{"compound": "w-AlN", "system": "Fe interstitial", "method": "r²SCAN", "distance from the Fe atom to its nearest neighbour, N (charge +3) [Å]": 2.01, "distance from the Fe atom to its nearest neighbour, N (charge +2) [Å]": 2.08, "distance from the Fe atom to its nearest neighbour, N (charge +1) [Å]": 2.05, "distance from the Fe atom to its nearest neighbour, N (charge 0) [Å]": 2.03, "distance from the Fe atom to its nearest neighbour, N (charge -1) [Å]": 1.88}
{"compound": "ordered In₀.₁₂₅Al₀.₈₇₅N", "space_group": "Cm", "system": "Fe substitutional on In, alloy with ordered site occupancies", "method": "r²SCAN", "remark": "this charge state isn't settled", "distance from the Fe atom to its nearest neighbour, N (charge +2) [Å]": 1.84, "displacement of the Fe atom from the lattice site (charge +2) [Å]": 0.03}
{"compound": "α-Si3N4", "space_group": "P31c", "system": "interstitial Fe", "method": "HSE", "distance from the Fe atom to its nearest neighbour, N (charge +2) [Å]": 2.24, "distance from the Fe atom to its nearest neighbour, N (charge +1) [Å]": 2.31, "distance from the Fe atom to its nearest neighbour, N (charge -1) [Å]": 2.33, "distance from the Fe atom to its nearest neighbour, N (charge -3) [Å]": 2.15, "distance from the Fe atom to its nearest neighbour, Si (charge -4) [Å]": 2.10}
{"compound": "ordered Sc₀.₁₂₅Al₀.₈₇₅N", "space_group": "Cm", "system": "Fe interstitial, alloy with ordered site occupancies", "method": "r²SCAN", "distance from the Fe atom to its nearest neighbour, N (charge +3) [Å]": 1.92, "distance from the Fe atom to its nearest neighbour, N (charge +2) [Å]": 1.99, "distance from the Fe atom to its nearest neighbour, N (charge +1) [Å]": 2.03, "distance from the Fe atom to its nearest neighbour, N (charge 0) [Å]": 1.87, "distance from the Fe atom to its nearest neighbour, N (charge -1) [Å]": 1.89}